DFT results

Q: What does RPBE on r2SCAN geometries give for Ag on Nb's site at the coherent twin boundary on (112) in Nb (Im-3m) (after sliding sideways from the ideal structure) (remark: not checked against measurements; the reference site may not be converged)?
A: The segregation energy at the site closest to the fault plane (negative = bound) is -0.061 eV.

Q: What does DFT (r2SCAN) give for a Ga atom (bonded to 4 O; 3.36 Å from the defect) at interstitial H (charge -1; as H on metal; nearest metals Ga at 1.7 Å, Zn at 1.9 Å, Ga at 2.5 Å, Ga at 2.6 Å and Ga at 3.2 Å) in In-Ga-Zn oxide (amorphous, 1:4:1 metal atomic ratio) (remark: such values missed their lab check; a learned potential made the glass; usually not the lowest form at this charge)?
A: The ⁷¹Ga QCC (C_Q) is -17.7 MHz and the electric field gradient asymmetry parameter is 0.45.

Q: What does ωB97X-D3(BJ) give for the gas-phase protolysis SiH(CH3)3 + CH3C(O)OH → Si(CH3)3(OC(CH3)(O)) + H2?
A: The ΔS‡(298 K, 1 bar) relative to separated reactants on the singlet surface is -163.7 J/(mol K) and the ΔZPE‡ (singlet, relative to separated reactants) is -7.1 kJ mol⁻¹.

Task: estimate the PBEsol on HSE06 geometries result for Ca at the Al position neighboring Zr at the Al position in wurtzite AlN (P6₃mc) (q = -1, S = 1/2, approximate Cs symmetry).
Answer: net unpaired spin on all aluminum atoms combined 0.23 electrons, net unpaired spin on all calcium atoms combined 0.04 electrons, net unpaired spin on all nitrogen atoms combined 0.29 electrons and net unpaired spin on all zirconium atoms combined 0.44 electrons